Computed values

Task: estimate the r2SCAN+rVV10 result for Fm-3m HgF2(111) on Fm-3m RbCl(100).
Answer: interfacial work of separation 0.44 J/m2, shortest film–substrate distance 2.70 Å and interfacial dipole energy 1.46 eV

Q: What does r2SCAN+rVV10 give for α-MoGe<sub>2</sub>(001)/hexagonal Zr(10-10)?
A: The interfacial work of separation is 4.14 J/m2, the shortest film–substrate distance is 2.63 Å and the ΔΦ (MoGe<sub>2</sub> relative to Zr) is 0.43 eV.

Q: What does r2SCAN+rVV10 give for Fd-3m MgRh2O4(100) on I-42d AgAlSe2(101)?
A: The interfacial work of separation is 2.82 J/m2, the shortest film–substrate distance is 1.71 Å and the interfacial dipole energy is -0.38 eV.

Q: What does r2SCAN+rVV10 give for cubic MgAu(111)/orthorhombic La<sub>3</sub>TaO<sub>7</sub>(110) (remark: this method failed a lab check: work of separation)?
A: The interfacial work of separation is 1.40 J/m2.

Task: estimate the r2SCAN+rVV10 result for tetragonal CdZnTe<sub>2</sub>(001) [zincblende (100)]/tetragonal BaHfN<sub>2</sub>(001).
Answer: interfacial work of separation 0.91 J/m2, shortest film–substrate distance 1.91 Å and interfacial dipole energy 2.72 eV

Task: estimate the r2SCAN+rVV10 result for I4/mmm Hf3Te2(001) on Pm-3m LaCd(100).
Answer: interfacial work of separation 1.46 J/m2, shortest film–substrate distance 3.12 Å and ΔΦ (Hf<sub>3</sub>Te<sub>2</sub> relative to LaCd) 1.20 eV

Task: estimate the r2SCAN+rVV10 result for monoclinic Al<sub>2</sub>O<sub>3</sub>(100)/tetragonal PbTiO<sub>3</sub>(100).
Answer: interfacial work of separation 1.92 J/m2, shortest film–substrate distance 1.95 Å and interfacial dipole energy 0.62 eV

Task: estimate the r2SCAN+rVV10 result for tetragonal NbPd<sub>3</sub>(001)/tetragonal Mo<sub>2</sub>B(001).
Answer: interfacial work of separation 5.35 J/m2, shortest film–substrate distance 2.06 Å and ΔΦ (NbPd<sub>3</sub> relative to Mo<sub>2</sub>B) -0.26 eV